Calculated properties

1. LiGe (I41/amd): r2SCAN formation energy -0.27 eV/atom
2. K2TeS2 (Cmc2_1): r²SCAN+rVV10 formation energy -0.98 eV/atom